First-principles data

Calculations on Al on C's site next to Sn on C's site in C (Fd-3m) (charge +1, atom: C with 3 C at 1.50 to 1.61 Å, 1 Al at 1.80 Å and 1 Sn at 2.37 Å, 1.8 Å from the defect) with r²SCAN ΔSCF (remark: such values missed their lab check; one k-point can split like atoms by about 0.3 eV) yield a core-level C 1s binding-energy shift (relative to the perfect crystal) of -0.36 eV, an initial-state part of the C 1s shift (relative to the perfect crystal) of -0.14 eV and a final-state (screening) part of the C 1s shift (relative to the perfect crystal) of -0.22 eV.
Calculations on an O atom (bonded to 1 In and 2 Ga; 3.05 Å from the defect) at interstitial H (charge -1; as a hydroxyl; nearest metals Ga at 2.6 Å, In at 2.7 Å, In at 2.9 Å, In at 2.9 Å and Ga at 2.9 Å) in amorphous In-Ga oxide (In:Ga = 1:1) with HSE06 on r²SCAN geometries (remark: such values missed their lab check; a learned potential made the glass; metals trap two of the electrons, and in HSE06 such forms are almost never as stable as charge +1) yield a quadrupole coupling C_Q of ¹⁷O of 5.17 MHz.
With transition-state theory on HSE06-D3(BJ)//r²SCAN+rVV10, we obtain for the reaction GaCl3(g) → GaCl2* + Cl* (dissociative adsorption; GaCl2 goes to the As atom and Cl to the Al atom) at two bonded surface atoms (bare Al and bare As) on bare AlAs (110) surface (in-plane supercell area of 1.36 nm²) (remark: r2SCAN+rVV10 missed its lab check on barriers; the saddle may be that of another motion) a log10 of the rate constant of crossing the barrier in s⁻¹ (from the adsorbed state, 400 °C) of 7.7, a log10 of the rate constant of crossing the barrier in s⁻¹ (from the adsorbed state, 550 °C) of 8.6 and a log10 of the rate constant of crossing the barrier in s⁻¹ (from the adsorbed state, 700 °C) of 9.3.
Calculations on the band of the antisymmetric C-H stretch of CH3 bonded to N (the higher in wavenumber of 2 such; 6 modes per cell) at the reacting site after the step Ge-O-H* + Hf(NMe2)4 → Ge-O-Hf(NMe2)3* + HNMe2 (earlier: GeCl4 binds at O-H and loses Cl as HCl, then H2O replaces the grafted group's Cl with OH, releasing HCl (three times)) on Q³ α-cristobalite SiO$_2$(101) surface (4.9 SiOH nm⁻²) (in-plane cell area of 1.6 nm²) with r²SCAN+rVV10 (remark: such values missed their lab check in r2SCAN+rVV10; the product may have lower forms) yield a harmonic wavenumber of the band's lowest mode of 3048 cm-1 and a harmonic wavenumber of the band's highest mode of 3101 cm-1.